Simulation summary

DFT-HSE06 predicts that Zn2Sn2MgO5 (R3m) has an enthalpy of formation of -1.4 eV/atom. HSE06+D3(BJ) predicts that In2Si2TeS5 (Cm) has an enthalpy of formation of -0.7 eV/atom. rev-vdW-DF2 gives ilmenite-type ZnSiO3 (R-3) an enthalpy of formation of -2.3 eV/atom. When ZnSiO3 (phase not stated) is measured, the formation enthalpy is -1262 kJ/mol. SevenNet-l3i5 (machine-learned potential) gives ZnAgBaAs2 (I-4m2) an enthalpy of formation of -0.6 eV/atom. DFT-r2SCAN predicts that Sn2Si3Ge3 (Pm) has an enthalpy of formation of 0.1 eV/atom. DFT-PBEsol predicts that Ga2Sc3YN6 (P2/m) has an enthalpy of formation of -1.3 eV/atom. DFT (LDA) gives Ba4AsCl5 (Immm) (remark: doubtful: it includes the strain energy of another functional's geometry) an enthalpy of formation of -2.3 eV/atom. r2SCAN+rVV10 gives Pd2Te (P63/mmc) an enthalpy of formation of -0.2 eV/atom.